First-principles data

r²SCAN+U gives Ca3YTi4O12 [Pm] a spontaneous magnetization of 0.052 T and a DOS spin polarization at EF of 100 %.
DFT (r2SCAN) gives ScTa2O6 [P321] a spontaneous magnetization of 0.11 T and a DOS spin polarization at EF of 62 %.
DFT (r2SCAN) predicts that YSc12Al3 [P4/mmm] has a spontaneous magnetization of 0.098 T and a DOS spin polarization at EF of 13 %.
DFT (r2SCAN) gives Ti5AlTe2 [I4/mcm] a spontaneous magnetization of 0.064 T and a DOS spin polarization at EF of 17 %.
DFT (r2SCAN) gives Ni4Ir3Zn [C2/m] a spontaneous magnetization of 0.39 T and a DOS spin polarization at EF of -27 %.
r²SCAN+U gives Li4MnHfO6 [C2] a spontaneous magnetization of 0.32 T.
r²SCAN+U gives Mn2UNpO8 [Cmmm] a spontaneous magnetization of 0.82 T.
DFT (r2SCAN) gives RbNa2Pu2O7 [Cmcm] a spontaneous magnetization of 0.32 T.
DFT (r2SCAN) predicts that Ni6AgAl [P4/mmm] has a spontaneous magnetization of 0.36 T and a DOS spin polarization at EF of -52 %.
DFT (r2SCAN) gives Ni6ZnGa [P4/mmm] a spontaneous magnetization of 0.32 T and a DOS spin polarization at EF of -59 %.
r²SCAN+U+rVV10 predicts that KCo2MnCl8 [R-3] has a spontaneous magnetization of 0.081 T and a DOS spin polarization at EF of -100 %.
DFT (r2SCAN) predicts that eta-carbide Mo4Co2C has a spontaneous magnetization of 0.24 T and a DOS spin polarization at EF of 35 %.
DFT (r2SCAN) predicts that Ba2SrReO6 [R-3] has a spontaneous magnetization of 0.074 T.
DFT (r2SCAN) gives LaY14In [Amm2] a spontaneous magnetization of 0.023 T and a DOS spin polarization at EF of 2 %.
DFT (r2SCAN) predicts that LaNiIrGe2 [I-4m2] has a spontaneous magnetization of 0.10 T and a DOS spin polarization at EF of 17 %.
DFT (r2SCAN) gives MnIr8 [I4/mmm] a spontaneous magnetization of 0.11 T and a DOS spin polarization at EF of 5 %.
r²SCAN+rVV10 gives KGdNb6Cl18 [R3] a spontaneous magnetization of 0.13 T.
DFT (r2SCAN) predicts that Sc8In2Ga [Immm] has a spontaneous magnetization of 0.23 T and a DOS spin polarization at EF of 35 %.
r²SCAN+rVV10 predicts that GdRhCl6 [C2] has a spontaneous magnetization of 0.40 T.
DFT (r2SCAN) predicts that Ca4YbO(BO3)3 [Cm] has a spontaneous magnetization of 0.053 T.
DFT (r2SCAN) gives Ti5MoCo4 [P4/mmm] a spontaneous magnetization of 0.25 T and a DOS spin polarization at EF of 30 %.
DFT (r2SCAN) predicts that Y2CoGa [Amm2] has a spontaneous magnetization of 0.099 T and a DOS spin polarization at EF of -14 %.
DFT (r2SCAN) gives Fe5Ni7 [C2/m] a spontaneous magnetization of 1.69 T and a DOS spin polarization at EF of -54 %.
DFT (r2SCAN) gives Fe4Ni15Si [P4/mmm] a spontaneous magnetization of 1.20 T and a DOS spin polarization at EF of -54 %.